DFT results

Within GGA-PBEsol, a two-dimensional crystal of SSeSnZn (ε_yy = +2%, other strain components zero, y in-plane and ⊥ shortest lattice vector) (remark: doubtful) is found to have an IP of 5.02 eV.
Within r²SCAN, a two-dimensional crystal of Sc₂Se₂Te (remark: doubtful) is found to have an IP of 5.71 eV.